hexagonal TaN in P6̄m2, No. 187, decohesion at a (101̄0) layer of platinum atoms substituting for tantalum, WC-type structure, 2.95 Pt per nm² or 1 per 4 primitive cells of the plane, neutral cell, cut between atomic planes 1.70 Å apart, with N outermost on one side and Ta on the other, with Pt on the relaxed surface after cleaving
functional: r²SCAN
remark: r2SCAN probably overstates the clean faces' magnetism; the clean faces are a reconstruction, which may need heat to form
WF (of the face with Pt, on the side cut with Ta outermost): 4.61 eV

amorphous In-Zn oxide (In:Zn = 1:5), In atom (bonded to 5 O; 3.69 Å from the defect) at an O vacancy holding one H (charge +1; as H on metal; the missing O was bonded to 4 Zn; nearest metals Zn at 1.9 Å, Zn at 2.0 Å, Zn at 2.1 Å, Zn at 2.1 Å and Zn at 3.5 Å)
functional: r²SCAN
remark: not checked against measurements; a learned potential made the glass; without the cell's charged background, about 0.2 eV higher per unit of positive charge; with the core hole its sign may differ
In 1s BE shift (initial state only) vs. mean In BE of the defect-free film: 0.16 eV
initial-state chemical shift of the In 1s XPS binding energy from the same atom's defect-free value: 0.13 eV

cubic ordered Mg₀.₇₅Cd₀.₂₅Te in P4̄3m, No. 215, Tiᵢ defect, ordered structure, atoms exchanged with the bulk elements
functional: r2SCAN+rVV10 with HSE06 band edges
remark: a lower state may be missing; not checked against measurements
formation energy with the Fermi level at midgap: 1.15 eV
lowest-formation-energy charge state at midgap: 1 e

monoclinic HfO₂, Ti_{Hf}–Ba_{Hf} center, charge -1, spin 1/2, about C1 symmetry, nucleus: Hf with 7 O at 2.04 to 2.20 Å, 2.15 Å from the atom with the most spin
functional: HSE06
remark: this charge is never the stable one; the isotropic part lacks core polarization
¹⁷⁷Hf principal hyperfine coupling constant (smallest in magnitude): -10.5 MHz
¹⁷⁷Hf HFC principal value A_ii (second largest in magnitude): -10.7 MHz
principal component of A(¹⁷⁷Hf) with the largest absolute value: -12.4 MHz

t-phase Hf₀.₅Zr₀.₅O₂ (space group P42/nmc) with 9.38 cation% La and 9.38 cation% P, fully relaxed, single Hf₁₃Zr₁₃La₃P₃O₆₄ SQS
functional: HSE06 on r2SCAN+rVV10 geometries
remark: the same calculation in r2SCAN+rVV10 missed its lab check; the tetragonal cell is distorted, and is tetragonal only on average
total energy relative to monoclinic: -110.5 meV per formula unit

short-circuited Ru(0001)/Hf₀.₅Zr₀.₅O₂(111)/Ru(0001) capacitor with a polar Pca2_1 film, 6 cation planes thick, ordered alloy, hcp Ru strained to fit the film, abrupt single-domain model, polarization counted from cubic fluorite, with In in place of all the outermost cations and 1/2 O removed for each outermost cation at its top interface, polarized toward the top interface
functional: RPBE on r2SCAN+rVV10 geometries
remark: the same calculation in HSE06 missed its lab check
conduction-band offset from the electrode Fermi level (P away from the interface): 1.69 eV
n-type Schottky barrier with polarisation pointing towards the interface: 2.66 eV
p-type Schottky barrier with polarisation pointing away from the interface: 2.42 eV
p-type SBH (polarization into the interface): 1.45 eV

monoclinic Al₈Mo₃ in C2/m, No. 12, Moᵢ defect, angle between the a and c axes of 101°
functional: PBEsol + transition-state theory with r2SCAN vibrations
remark: the same calculation in r2SCAN missed its lab check on diffusion in compounds; its lowest form is Mo on Al's site plus Al interstitial; a lower path may exist
log10 of the defect diffusion coefficient along the b axis in cm²/s at 300 °C: -10.1

amorphous phase of In-Ga-Zn-O with 3:1:1 cation stoichiometry, O atom (bonded to 2 In and 2 Zn; 2.75 Å from the defect) at interstitial H (charge +1; as a hydroxyl; nearest metals In at 2.5 Å, Ga at 2.6 Å, In at 2.7 Å, In at 2.7 Å and In at 2.7 Å)
functional: LAK on r2SCAN geometries
remark: such values missed their lab check; a learned potential made the glass
electric quadrupole coupling constant C_Q of the O-17 nucleus: 2.76 MHz

amorphous Ga-Zn oxide (Ga:Zn = 2:1), O atom (of a hydroxyl; neighbours Ga at 1.89 Å (which has 4 O), Ga at 2.14 Å (5 O); H at 0.979 Å; 0.98 Å from the defect) at interstitial H (charge +1; as a hydroxyl; nearest metals Ga at 2.3 Å, Ga at 2.6 Å, Ga at 2.7 Å, Ga at 3.1 Å and Ga at 3.3 Å)
functional: r²SCAN
remark: not checked against measurements; a learned potential made the glass; includes a lasting rearrangement of the glass; without the cell's charged background, about 0.2 eV higher per unit of positive charge; with the core hole its sign may differ
O 1s BE shift (initial state only) vs. mean O BE of the defect-free film: 0.69 eV
initial-state chemical shift of the O 1s XPS binding energy from the same atom's defect-free value: 0.70 eV

orthorhombic RhSi in Pnma, No. 62, vanadium in an interstitial position
functional: optB86b-vdW on r2SCAN geometries
remark: not checked against measurements
heat of solution of V from bulk vanadium: 2.94 eV

C₂H₄ adsorbed on freestanding monolayer h-BN, 0.74 intact molecules per nm²
functional: ωB97M-V//r2SCAN+rVV10
remark: not checked against measurements
adsorption energy, defined as E(adsorbate/surface) − E(surface) − E(free adsorbate): -0.22 eV

fluorinated (111) surface of cubic bixbyite Y₂O₃, 3.1 F atoms/nm², ligand transfer F* + SiHCl(CH3)2 → Cl* + SiHF(CH3)2, which hands Cl to a top Y atom (originally bonded to 3 O and 3 F), 1.94 nm² supercell
functional: rev-vdW-DF2//r2SCAN+rVV10
remark: not checked against measurements
energy change of reaction, separated reactants to products after desorption: -0.32 eV
energy of the adsorbed products relative to the separated reactants, before desorption: -0.98 eV
product desorption energy: 0.67 eV